HSE06-D3(BJ)//r2SCAN+rVV10 predicts that the etch step (*Si)SiH2F + HF(g) → *SiH + SiH2F2(g) (HF breaking the last Si-Si back bond) on H-terminated Si(111) with one H per top-layer Si atom (1.15 nm² supercell) (remark: r2SCAN+rVV10 missed its lab check on barriers) has an activation barrier relative to the adsorbed state of 1.55 eV, an energy of the TS referenced to the separated reactants of 1.27 eV and a reverse barrier from the adsorbed products of 2.46 eV.